Task: estimate the r2SCAN result for Ge2 Ni9 W1 (P4/mmm).
Answer: interband contribution to ε_2 at 3 eV 17 and interband contribution to ε_2 at 5 eV 8.8

Q: What does r2SCAN give for Cu4 Si6 Ti3 (I4/mmm)?
A: The interband contribution to ε_2 at 0.5 eV is 40, the interband contribution to ε_2 at 0.75 eV is 46, the interband contribution to ε_2 at 1 eV is 45, the interband contribution to ε_2 at 1.25 eV is 36, the interband contribution to ε_2 at 1.5 eV is 31 and the interband contribution to ε_2 at 2 eV is 24.

Task: estimate the r2SCAN result for Sc4InSiC2 (P-6m2).
Answer: interband contribution to ε_2 at 3 eV 8.9 and interband contribution to ε_2 at 5 eV 7.3

Q: What does r2SCAN give for Ti4TaGe3 (I4/mcm)?
A: The interband contribution to ε_2 at 3 eV is 16 and the interband contribution to ε_2 at 5 eV is 9.1.

Task: estimate the r2SCAN result for La2 Sn1 (Pnma).
Answer: interband contribution to ε_2 at 0.5 eV 61, interband contribution to ε_2 at 0.75 eV 42, interband contribution to ε_2 at 1 eV 30, interband contribution to ε_2 at 1.25 eV 24, interband contribution to ε_2 at 1.5 eV 27 and interband contribution to ε_2 at 2 eV 20

Q: What does r2SCAN give for Al1 Ni8 Si2 (Immm)?
A: The interband contribution to ε_2 at 0.5 eV is 70, the interband contribution to ε_2 at 0.75 eV is 57, the interband contribution to ε_2 at 1 eV is 52, the interband contribution to ε_2 at 1.25 eV is 41, the interband contribution to ε_2 at 1.5 eV is 34 and the interband contribution to ε_2 at 2 eV is 18.

Task: estimate the r2SCAN+rVV10 result for In3 Se3 Te1 (R-3).
Answer: interband contribution to ε_2 at 3 eV 8.6 and interband contribution to ε_2 at 5 eV 7.1

Task: estimate the r2SCAN result for Au2 Bi1 Ca1 (Amm2).
Answer: interband contribution to ε_2 at 3 eV 8.8 and interband contribution to ε_2 at 5 eV 4.9

Q: What does r2SCAN give for W2Mo (P-3m1)?
A: The interband contribution to ε_2 at 0.5 eV is 16, the interband contribution to ε_2 at 0.75 eV is 26, the interband contribution to ε_2 at 1 eV is 21, the interband contribution to ε_2 at 1.25 eV is 18, the interband contribution to ε_2 at 1.5 eV is 20 and the interband contribution to ε_2 at 2 eV is 28.

Q: What does r2SCAN give for Ag1 Ba1 Ga1 Ge2 (I-4m2)?
A: The interband contribution to ε_2 at 3 eV is 16 and the interband contribution to ε_2 at 5 eV is 7.0.

Q: What does r2SCAN give for Rh2 Te2 Y7 (Imm2)?
A: The interband contribution to ε_2 at 3 eV is 10 and the interband contribution to ε_2 at 5 eV is 7.4.

Q: What does r2SCAN give for In1 Rh8 (I4/mmm)?
A: The interband contribution to ε_2 at 0.5 eV is 232, the interband contribution to ε_2 at 0.75 eV is 118, the interband contribution to ε_2 at 1 eV is 79, the interband contribution to ε_2 at 1.25 eV is 63, the interband contribution to ε_2 at 1.5 eV is 45 and the interband contribution to ε_2 at 2 eV is 28.